formula	space group	system	functional	remark	result
Ni2Si	Pnma	F trapped at a vacancy of Si, F next to 10 Ni, including the vacancy's formation, F taken from F2 gas, removed Si referred to the pure element	PBEsol on rescaled r2SCAN geometries	not checked against measurements	solution energy without ZPE correction 1.50 eV; zero-point-corrected dissolution energy (zero-point term from r²SCAN) 1.49 eV
rearranged form of fluorinated wurtzite ZnO(10-10), with F, after replacing 0.7 O per nm² by 2 F each	-	reaction O(surface) + 2 HF(g) → 2 F(surface) + H2O(g), 1.34 nm² cell	HSE06//r2SCAN+rVV10	not checked against measurements; a rebuilt layer, which a real surface needn't reach	cumulative average reaction energy up to this coverage, starting from zero -1.31 eV
P21/c Hf0.5Zr0.5O2 with 12.5% of the cations replaced by Sn	-	stress-free, Hf14Zr14Sn4O64 SQS supercell, one configuration	HSE	not checked against measurements	ε_∞ (mean) 4.36
rhombohedral ordered PbZr0.5Ti0.5O3	R3m	W atom occupying a Zr lattice site	G₀W₀@r2SCAN + r2SCAN relaxation energies	spin-orbit coupling matters here, and is left out; less sure for a partly filled d or f shell; a charge may not be stable; the host's gap is unsure; not converged with the cell's size; not checked against measurements	(2+/+) charge transition level above the VBM 3.32 eV
amorphous 4:1:1 indium-gallium-zinc oxide	-	O atom (bonded to 3 In at 2.07 to 2.11 Å), quenched sample no. 1, free of defects	LAK on r2SCAN geometries	such values missed their lab check; a learned potential made the glass	¹⁷O QCC (C_Q) 4.59 MHz
clean CoSi2(111) surface with Si–Co–Si trilayer termination	-	surface Si atom (bonded to 3 Co and Si, and to Cl and Mo of the adsorbate; 0.1 Å above the adsorbate-free surface's top heavy atom) beside reacted MoCl5 (split into Cl3Mo (on Co and Si), Cl (on Co and Si) and Cl (on Si)), adsorbed at an areal density of 0.91/nm²	r2SCAN+rVV10	other products may be lower	minimum Si–Co bond length 2.22 Å; Si-Co bond length (max) 2.40 Å; bond distance R(Si–Si) 2.59 Å; r(Si_surf–Cl_ads) 2.19 Å; r(Si_surf–Mo_ads) 2.48 Å
cubic Rh	Fm-3m	interstitial I atom, lowest-energy site, I referenced to HI with H2 as by-product	RPBE on rescaled r2SCAN geometries	not checked against measurements; the small cell strains the interstitial, raising its energy	solution energy without ZPE correction 7.98 eV; zero-point-corrected dissolution energy (zero-point term from r²SCAN) 8.02 eV
EI fragmentation OCH2CF3 + e⁻ → [HCHO]⁺ + CF3 + 2e⁻ (gas phase)	-	parent molecule: 2,2,2-trifluoroethoxyl radical	CCSD(T)//ωB97X-D3(BJ)	not checked against measurements	E_th (thermochemical, 0 K) 11.62 eV
cubic BaPtAs	-	r²SCAN geometry	LAK + Boltzmann transport with a constant mean free path	not checked against measurements; without dispersion, so weakly bound layers or chains may lie too far apart	orbital magnetoresistance with the field perpendicular to the current (three-axis average, field × mean free path = 100 T nm) 3.1 %; orbital magnetoresistance with the field perpendicular to the current (three-axis average, field × mean free path = 1000 T nm) 160 %; relative resistivity change from orbital motion in a longitudinal magnetic field, averaged over three axes at Bℓ = 100 T nm 0.57 %; relative resistivity change from orbital motion in a longitudinal magnetic field, averaged over three axes at Bℓ = 1000 T nm 7.0 %
the aqueous half-reaction [Ce(H2PO4)(H2O)8]³⁺ + e⁻ ⇌ [Ce(H2PO4)(H2O)7]²⁺ + H2O	-	ligand, in any protonation state: phosphate	r2SCAN-D4/SMD//B3LYP-D4 with no outer waters and a literature proton hydration energy	the same calculation in ωB97M-V/SMD missed its lab check; the method's mean absolute error on like measurements is 0.26 V; Ce's f orbital was held fixed, which can move it by several kJ/mol	standard reduction potential vs. SHE 1.36 V
SiBr4 adsorbed on amorphous HfO2 with 6.7 OH per nm²	-	coverage 0.84 per nm², reacted: split into SiBr3 (on O) and Br (on Hf), 1 Br-Si bond opened	RPBE-D3//r2SCAN+rVV10	not checked against measurements; one small patch, and a learned potential made the glass; other products may be lower	reactive adsorption energy from the gas (negative if exothermic) -2.06 eV
Ge(100)-2×1:H, with a single H on every dimer atom	-	reaction GeH4 → GeH3* + H*, surface cell area 1.28 nm²	r2SCAN+rVV10	-	length of the new Ge-Ge bond in the product 2.42 Å; final-state (FS) bond length of the new H–Ge bond 1.53 Å
amorphous oxide of In and Ga in the atomic ratio 1:2	-	O atom (of a hydroxyl; neighbours In at 2.10 Å (which has 5 O), In at 2.15 Å (6 O); H at 0.979 Å; 0.98 Å from the defect) at interstitial H (charge -1; as a hydroxyl; nearest metals Ga at 2.5 Å, In at 2.6 Å, Ga at 2.7 Å, In at 2.7 Å and In at 3.5 Å)	r²SCAN	such values missed their lab check; a learned potential made the glass; metals trap two of the electrons, and in HSE06 such forms are almost never as stable as charge +1; includes a lasting rearrangement of the glass	¹⁷O QCC (C_Q) 6.58 MHz; η (EFG) 0.59
reaction SeH(NCO)(g) + e⁻ → Se(NCO)⁻(g) + H(g)	-	-	CCSD(T)//ωB97X-D3(BJ)	not checked against measurements	E_th (thermochemical, 0 K) 0.38 eV
Co(0001) with adsorbed Si(CH3)3	-	-	optB88-vdW//rev-vdW-DF2	the same calculation in rev-vdW-DF2 missed its lab check	ΔE_form with CH4, SiH4 and H2 gases as the energy reference -0.19 eV
hexagonal InTaS2	P-6m2	r²SCAN geometry	HSE06 + Boltzmann transport with a constant relaxation time	the same calculation in r2SCAN missed its lab check on Hall coefficients for a constant mean free path; a component's sign depends on the scattering that is assumed; so anisotropic that a polycrystal's value can lie far from the mean	low-field Hall coefficient R_0 for H ∥ a at T = 295 K 3.70 ×10⁻¹⁰ m³/C; low-field ordinary Hall coeff. (295 K, B ∥ c, n-type negative) 0.145 ×10⁻¹⁰ m³/C; directional mean of the ordinary Hall coefficient for ω_cτ ≪ 1 at 295 K (R_H < 0 for electrons) 2.52 ×10⁻¹⁰ m³/C
separation of Si(NH3)⁺ into Si⁺ and NH3 fragments in vacuum	-	-	ωB97M-V//ωB97X-D3(BJ)	not checked against measurements	dissociation energy at 0 K 2.53 eV
HfO2/SiO2 bilayer on (001) silicon	-	O atom (bonded to 1 Si at 1.66 Å and 1 P at 1.66 Å with an angle of 148°; bonded to the added P; 0.1 Å into the Si from the Si/SiO2 interface at the channel's upper face) at a Si dangling bond (backed by two Si and one O) with P in place of the Si (charge 0; 0.5 Å into the Si from the Si/SiO2 interface at the channel's upper face) in a stack	HSE06 ΔSCF	atoms' shifts narrowly missed their lab check; one small model of the interface; includes this model's interface dipole	ΔE_B(O 1s) relative to the average inside the defect-free amorphous SiO2 on the upper channel surface -0.91 eV
MeSO3H adsorbed on β-Si3N4(0001) with 6.0 NH2 and 6.0 NH per nm²	-	molecular adsorption, coverage 0.67 nm⁻²	rev-vdW-DF2//r2SCAN+rVV10	not checked against measurements; at best metastable, as a reacted form is lower in r2SCAN+rVV10	electronic adsorption energy ΔE_ads, exothermic negative -0.45 eV
monoclinic InGaZnO4	P2/m	vacancy on the Ga sublattice complexed with a W atom occupying an In lattice site, Ga and Zn ordered in rows, charge +2, spin 1, on the In site with 6 O at a mean 2.19 Å, about C1 symmetry, nucleus: In with 6 O at 2.11 to 2.29 Å, 4.99 Å from the atom with the most spin	r2SCAN on HSE06 geometries	the isotropic part lacks core polarization	¹¹⁵In isotropic hyperfine constant -6.61 MHz; anisotropic ¹¹⁵In hyperfine interaction constant b (A∥ = a + 2b) 0.10 MHz
the gas-phase dissociative ionization e⁻ + AsFBr → AsBr⁺ + F + 2 e⁻	-	-	r2SCAN-D4//ωB97X-D3(BJ)	not checked against measurements	E_th (thermochemical, 0 K) 13.18 eV
S at the Σ5 (310)[001] symmetric tilt grain boundary in bcc Mo	-	solute concentration per unit boundary area: 1.27 nm⁻²	RPBE	the same calculation in r2SCAN missed its lab check	segregation energy at the most stable site, relative to the most stable site in bulk Mo (negative = bound) -2.01 eV
Si–Si oxidation in Si(OH)3–SiH3 (Si cluster model) by CH3COOOH(aq)	-	1 M etchant, +3 explicit H2O, multi-step oxidation	PBE0-D3(BJ)/SMD//B3LYP-D4	this method missed its lab check	Gibbs free energy of activation ΔG‡ at 25 °C for the greatest climb from the reactants or any previously reached minimum 82.4 kJ mol⁻¹; log10 of the Eyring rate constant per bond (s⁻¹) at 25 °C and 1 M etchant -1.6
α-quartz GeO2	P3_121	As atom occupying a Ge lattice site	r²SCAN	-	d_NN(As–O) at q = -1 1.78 Å; As dopant offset from the lattice site at q = -1 0.29 Å
quartz (SiO2)	P3_221	B atom occupying a Si lattice site complexed with an As atom occupying a Si lattice site, charge 0, C1 symmetry, local vibrational mode: the highest of 3, in a phonon gap	r²SCAN	its lab check passed, but had no case like this; the structure may be metastable in r2SCAN	¹¹B→¹⁰B isotope shift of the harmonic frequency for the defect's B atom 13.7 1/cm; ¹⁶O → ¹⁸O isotope shift of the harmonic frequency for an O atom 1.73 Å from the defect B atom -3.1 1/cm
aqueous cleavage of the Si-N bond of Si(NHSiH3)2F-NHSiH3 (a cluster model of silicon nitride) by NH2OH (by its O)	-	3 added explicit waters, c(etchant) = 1 mol/L, along the associative path	ωB97M-V/C-PCM//B3LYP-D4	this method missed its lab check; the change with temperature is unreliable; ωB97M-V's Si-N barriers are far below those from measured etch rates	log10 of the Eyring rate constant per bond (s⁻¹) at 80 °C and 1 M etchant 0.0
gas-phase electron-impact dissociative ionization Ag(C2H4) + e⁻ → C2H4⁺ + Ag + 2e⁻	-	-	ωB97M-V//ωB97X-D3(BJ)	not checked against measurements	E_th (thermochemical, 0 K) 10.32 eV
gas-phase dissociative ionization e⁻ + SiH(OMe)3 → SiH(OMe)2⁺ + OCH3 + 2 e⁻	-	-	ωB97M-V//ωB97X-D3(BJ)	not checked against measurements	E_th (thermochemical, 0 K) 11.45 eV
cation-deficient wurtzite Zn0.67Mg0.33O with 4.17% of cation sites vacant to compensate Al on 8.33% of cation sites	-	stress-free, Zn26Mg16Al4O48 SQS supercell, one configuration	r²SCAN	the same calculation in r2SCAN+rVV10 missed its lab check	basal-plane high-frequency permittivity ε_∞,11, 3 ∥ c 3.45; ε_∞,∥ 3.52
gas-phase reaction SBr → S + Br	-	-	a collision-limit estimate on PBE0-D3(BJ)	not checked against measurements	log10 of an upper bound on the high-pressure rate constant in s⁻¹ at 200 °C -13.1; log10 of an upper bound on the high-pressure rate constant in s⁻¹ at 300 °C -8.2; log10 of an upper bound on the high-pressure rate constant in s⁻¹ at 400 °C -4.8
the reaction WCl5(g) + 9/4 Si2H6(g) → WSi2(s) + 5/2 SiCl2(g) + 27/4 H2(g)	-	-	rev-vdW-DF2	this method missed its lab check, putting depositions too far uphill	electronic energy of reaction -1.40 eV; Gibbs free energy change at 200 °C for gaseous reactants and products each at 1 bar -4.99 eV; Gibbs free energy change at 300 °C for gaseous reactants and products each at 1 bar -5.66 eV; Gibbs free energy change at 400 °C for gaseous reactants and products each at 1 bar -6.34 eV
P21/c Hf0.5Zr0.5O2 with 6.25% of the cations replaced by Ce	-	0% biaxial strain relative to the polar phase's (111) plane, lowest-energy orientation for this phase, one Hf15Zr15Ce2O64 SQS cell	GGA-PBEsol	not checked against measurements; the monoclinic phase is strongly distorted	average clamped static dielectric constant 32.6; static permittivity normal to the film at fixed strain, with its long axis at about 55° to the film's normal, its twofold axis at about 55° to the film's normal and the normal within its acute angle 27.1; ε_∞ (mean) 5.28; smallest principal value of ε_r^S (static) 18.6; ε_2^S (static, ε_1^S ≤ ε_2^S ≤ ε_3^S, principal values) 26.7; highest principal static k value at fixed strain 52.6